{"formula": "Rh(111) (clean surface)", "case": "surface Rh atom (bonded to 9 Rh, and to Cl of the adsorbate; level with the adsorbate-free surface's top heavy atom; one of 3 alike) beside the adsorbed product of the step HfCl4 → HfCl3* + Cl*, coverage = 1.01/nm2", "xc": "r2SCAN+rVV10", "remark": "the product may have lower forms", "minimum bond distance r_min(Rh–Rh) [Å]": 2.63, "longest Rh–Rh bond length [Å]": 2.74, "Rh–Cl bond length to the adsorbate [Å]": 2.43}